ordinary Si-Si bond near the interface between SiO₂ and Si(001) (model 2), 1.9 Å into the Si from interface 1, total charge +1, reaction: Si-H-Si → Si-Si + H on a nearby anion by HISS + transition-state theory with a kT/h prefactor (remark: one path at one site in one model; the products have a lower arrangement; not checked against measurements) → log10 of the zero-point-corrected reverse rate per second (at 125 °C) 4.6, log10 of the zero-point-corrected reverse rate per second (at 400 °C) 8.2
Al2=O• dangling bond near the a-Al₂O₃/1L MoS₂ interface, 1.6 Å into the amorphous Al2O3 from interface 1, total charge 0, reaction: O-H + H′2 → O-H′ + HH′ by HISS + transition-state theory with a kT/h prefactor (remark: one path at one site in one model; an end point may not be fully relaxed; not checked against measurements) → log10 of the zero-point-corrected reverse rate per second (at 125 °C) -6.6, log10 of the zero-point-corrected reverse rate per second (at 400 °C) 1.6
SiO₂ on strained Si₀.₇₅Ge₀.₂₅(001), lattice-matched in-plane to Si, Si dangling bond (backed by two Si and one Ge, a centre of the Pb family) near the interface, 0.9 Å into the Si0.75Ge0.25 from interface 1, total charge 0, reaction: Si-H + H2S → Si-SH + H2 by RPBE + transition-state theory with a kT/h prefactor (remark: one path at one site in one model; the products have a lower arrangement; not checked against measurements) → log10 of the zero-point-corrected reverse rate per second (at 125 °C) 1.0, log10 of the zero-point-corrected reverse rate per second (at 400 °C) 6.1
near-interface Ga dangling bond with three As back-bonds at Al₂O₃/In₀.₅Ga₀.₅As(110), 1.2 Å into the In0.5Ga0.5As from interface 1, the upper (110) face of In0.5Ga0.5As against Al2O3, total charge 0, reaction: Ga-H + H2O → Ga-OH + H2 by r²SCAN+rVV10 + transition-state theory with a kT/h prefactor (remark: one path at one site in one model; the products have a lower arrangement; not checked against measurements) → log10 of the zero-point-corrected reverse rate per second (at 125 °C) 2.1, log10 of the zero-point-corrected reverse rate per second (at 400 °C) 6.7